PBEsol ΔSCF on r2SCAN+rVV10 geometries predicts that a surface Zr atom (bonded to 6 O, and to O of the adsorbate; 1.4 Å below the adsorbate-free surface's top heavy atom) beside adsorbed atomic O on clean m-ZrO₂(1̄11) (coverage = 0.75/nm2) (remark: its lab check passed, but had no case like this; less sure for a transition metal in a compound) has a Zr 3d5/2 binding energy shift relative to the substrate peak of 0.21 eV. PBEsol ΔSCF on r2SCAN+rVV10 geometries predicts that a Zr atom (in C6H18N3Zr; bonded to 3 N, and to N of the surface) of the adsorbed product of the step Zr(NMe2)4 → Zr(NMe2)3* + NMe2* on pristine TiN (100) facet (coverage = 0.86/nm2) (remark: not checked against measurements; the program warned about the relaxation's electronic state; the product may have lower forms; less sure for a transition metal in a compound) has a core-level Zr 3d5/2 binding-energy shift (relative to Zr bonded to 4 N in gaseous Zr(NMe2)4, after adding the adsorbate-free surface's work function) of -2.14 eV. PBEsol ΔSCF on r2SCAN+rVV10 geometries predicts that a Zr atom (in C9H24N3Zr; bonded to 3 N, and to 3 O of the surface) of the adsorbed product of the step O-H* + Zr(NEtMe)4 → O-Zr(NEtMe)3* + HNEtMe on hydroxylated α-Al₂O₃(0001) termination with 15.3 μ-OH/nm² (coverage = 0.73/nm2) (remark: not checked against measurements; the product may have lower forms; less sure for a transition metal in a compound) has a core-level Zr 3d5/2 binding-energy shift (relative to Zr bonded to 4 N in gaseous Zr(NEtMe)4) of -0.77 eV. HSE06 ΔSCF on r2SCAN+rVV10 geometries gives a Zr atom (in Cl3Zr; bonded to 3 Cl, and to 3 O of the surface) of the adsorbed product of the step O-H* + ZrCl4 → O-ZrCl3* + HCl on hydroxylated β-Ga₂O₃(010) surface with 5.8 terminal and 5.8 bridging OH groups per nm² (coverage = 0.73/nm2) (remark: not checked against measurements; the product may have lower forms; less sure for a transition metal in a compound) a ΔBE(Zr 3d5/2) vs. gas-phase ZrCl₄ (reference Zr bonded to 4 Cl) of -1.81 eV. PBEsol ΔSCF on r2SCAN+rVV10 geometries gives a Zr atom (bonded to 4 Cl, and to 3 O of the surface) of intact adsorbed ZrCl4 on TiO₂(001) (anatase, hydroxylated, terminal OH at 4.7 nm⁻²) (coverage = 0.78/nm2) (remark: not checked against measurements; the real surface's full reconstruction is left out; less sure for a transition metal in a compound) a ΔBE(Zr 3d5/2) vs. gas-phase ZrCl₄ (reference Zr bonded to 4 Cl) of -1.57 eV.